FrRb2TaTe4(100) surface (I-42m), 8.7 Å slab
functional: HSE
surface energy: 0.1 J/m²

Zr3TiTe8 (R-3m)
functional: TM
remark: doubtful: it includes the strain energy of another functional's geometry
energy of formation: -0.9 eV per atom

Bi4As2Se3 (P-3m1), Sn_As, 1 in every 8 substituted
functional: DFT-LDA
calculated gap between filled and empty levels: 0.000 eV

Sn2Ge3 (Cm), neutral V_Sn (site 4 of 4), cell size N_atoms = 30
functional: HSE
density of states within about 0.4 eV of the Fermi level: 0.187 states/eV per atom